Within DFT-r2SCAN, Cu2GaAlSe4 (I-4) is found to have a phonon cutoff frequency of 366 1/cm, a highest long-wavelength LO phonon frequency ωLO of 366 1/cm, a ⟨ωph⟩ of 171 1/cm, a TD derived from the average phonon frequency of 328 K, a width of the largest phonon bandgap of 85 1/cm and a zero-point energy correction of 31.8 meV per atom.

ScTaP (Pnma) was studied in DFT-r2SCAN, where its phonon cutoff frequency equals 368 1/cm, its ⟨ωph⟩ equals 229 1/cm, its TD derived from the average phonon frequency equals 440 K, its width of the largest phonon bandgap equals 22 1/cm, its zero-point energy correction equals 42.6 meV per atom and its cv at 298 K equals 0.261 J/(g K).